Calculated properties

| crystal | symmetry | case | method | remark | result |
|---|---|---|---|---|---|
| amorphous InGaZnO4 of low density (5.53 g/cm³) | - | O atom (bonded to 2 Ga and 1 Zn; 2.89 Å from the defect) at interstitial H (charge +1; as a hydroxyl; nearest metals Ga at 2.3 Å, Zn at 2.6 Å, Zn at 2.7 Å, Ga at 2.9 Å and In at 3.1 Å) | HSE06 on r2SCAN geometries | such values missed their lab check; a learned potential made the glass | nuclear quadrupole coupling constant C_Q of ¹⁷O 5.39 MHz |
| an intermediate of the gas-phase ligand exchange MoF5 + BH3 → MoHF4 + BH2F | - | doublet, with both the old and the new bonds | r2SCAN-D4//ωB97X-D3(BJ) (ωB97X-V for some structures) | not checked against measurements | enthalpy at 298 K with respect to the infinitely separated reactants -84.5 kJ/mol |
| SiHCH<sub>2</sub>CHCH<sub>2</sub>* → CH<sub>2</sub>CHCH<sub>2</sub>* + SiH* on Si-terminated IrSi(011) (lattice parameters b < a < c) | - | - | optB88-vdW//rev-vdW-DF2 | not checked against measurements | reaction energy for separately adsorbed reactants and products 0.10 eV |
| the gas-phase dissociation MgH(NH2) → Mg(NH2) + H | - | - | B2GP-PLYP-D3(BJ)//ωB97X-D3(BJ) | not checked against measurements | bond dissociation energy (BDE) at 0 K 2.88 eV |
| non-crystalline In-Zn oxide of metal composition In:Zn = 1:5 | - | O atom (bonded to 1 In and 3 Zn; 3.64 Å from the defect) at an O vacancy (charge +2; the missing O was bonded to 2 In and 2 Zn; nearest metals In at 1.8 Å, Zn at 2.2 Å, Zn at 2.5 Å, In at 2.9 Å and Zn at 3.2 Å) | HSE06 on r2SCAN geometries | such values missed their lab check; a learned potential made the glass | nuclear quadrupole coupling constant C_Q of ¹⁷O 2.76 MHz |
| gas-phase bond fission of VO<sub>2</sub>(OH) yielding VO(OH) + O | - | - | r2SCAN-D4//ωB97X-D3(BJ) | not checked against measurements | bond dissociation energy (BDE) at 0 K 6.28 eV |
| interstitial O in amorphous In-Ga oxide (In:Ga = 1:2) | - | at a site where it rests at charge 0 as a peroxide ion, with O bonded to Ga at 1.83 Å, In at 2.26 Å, and O bonded to In at 2.14 Å, In at 2.45 Å, Fermi level at the conduction band minimum, against ½O2 | HSE06 (relaxed in HSE06) | a learned potential made the glass; not checked against measurements, and a related check on crystals missed; one site in one model | formation energy in charge state 0 0.98 eV |
| interstitial C atom at the coincidence interface formed by the NiAl(110) and Ru(0001) surfaces | - | one solute atom per 0.93 nm², matched at 8:15 surface cells, rotated by 30°, Ru strained by -0.2% and -2.2% | r2SCAN meta-GGA | not checked against measurements; an idealized interface, with no sites tried inside the Ru; the conductor would break within itself first | free-surface segregation energy from an interstitial site in bulk NiAl (negative if bound) (solute on the Ru fracture surface) -2.90 eV |
| Al<sub>3</sub>Zr intermetallic | I4/mmm, #139 | random distribution of zirconium vacancies, D023 structure, 12.0 per 100 lattice sites, or 48% of the Zr sites, atoms at rest, averaged over directions | LDA + Kubo-Greenwood on PBEsol geometries | not checked against measurements; a cell changed shape, which a film might not allow | residual electrical resistivity 139 uOhm cm; concentration-normalised residual resistivity of the defects 12 μΩ cm per % of sites |
| V<sub>3</sub>B<sub>4</sub> (vanadium boride) | Immm, #71 | - | RPBE + Boltzmann transport | the same calculation in r2SCAN missed its lab check | ρ<sub>ph</sub> along the a axis at 373 K 12.7 uOhm cm; phonon-limited electrical resistivity along b at 373 K 16.7 uOhm cm; c-axis phonon-limited resistivity at 373 K 15.8 uOhm cm; phonon-limited electrical resistivity at 373 K, averaged over directions 14.8 uOhm cm |
| reaction Co(CH3NC(CH2)NCH3)(Me-amd)* → Co(Me-amd)* + CH3NC(CH2)NCH3* on Si-terminated CoSi2(111) | - | Me-amd: N,N'-dimethylacetamidinate | r2SCAN+rVV10//rev-vdW-DF2 | this method puts whole depositions too far uphill | reaction energy for separately adsorbed reactants and products -0.54 eV |
| isolated system of one neutral krypton atom and one neutral iodine atom | - | lowest electronic state found, positive if the I end is positive | scalar-relativistic r2SCAN | - | dipole moment at R = 2.2 Å -2.61 D; dipole moment at R = 2.4 Å -2.34 D; dipole moment at R = 2.6 Å -2.01 D; dipole moment at R = 2.8 Å -1.65 D; dipole moment at R = 3 Å -1.28 D; dipole moment at R = 3.25 Å -0.89 D |